Relaxed structures from a DFT study of the gas-phase abstraction TaF5 + GeH3 → TaF4 + GeH3F

They can include metastable forms and fragments. Learned potentials proposed many of the starting structures.

The reactants' complex (5 F, 1 Ge, 3 H and 1 Ta atoms, doublet), relaxed in ωB97X-D3(BJ):
10
pbc="F F F"
Ta -0.378 0.923 -0.82
F 1.332 1.505 -0.294
F -0.851 2.217 -2.057
F 0.474 -0.35 -1.916
F -1.032 1.656 0.781
F -1.889 -0.195 -0.828
Ge 0.503 -1.24 1.109
H -0.352 -2.448 0.725
H 0.203 -0.67 2.498
H 1.992 -1.398 0.801
